Ta4Mo5 [Fmmm]
functional: PET-OMat-S (machine-learned potential)
E$_{f}$: -0.13 eV atom⁻¹

In$_{2}$Se (indium(I) selenide) [No. 164]
functional: LDA
remark: doubtful: it includes the strain energy of another functional's geometry
E$_{f}$: -0.32 eV atom⁻¹

HfTiGe$_{2}$O$_{8}$ [No. 44]
functional: SCAN
E$_{f}$: -2.68 eV atom⁻¹

ordered Hg$_{0.75}$Zn$_{0.25}$S [No. 8]
functional: PBEsol
E$_{f}$: -0.34 eV atom⁻¹

Sn$_{2}$TiS$_{4}$TeSe [No. 8]
functional: r2SCAN+rVV10
remark: doubtful: it includes the strain energy of another functional's geometry
E$_{f}$: -0.73 eV atom⁻¹

In$_{2}$Sb$_{2}$Te$_{5}$S [No. 8]
functional: rVV10
E$_{f}$: -0.22 eV atom⁻¹

SrCa$_{3}$Pt [No. 221]
functional: AM05
E$_{f}$: -0.38 eV atom⁻¹

Sc4SiPS2 [I-4m2]
functional: PBEsol
E$_{f}$: -1.62 eV atom⁻¹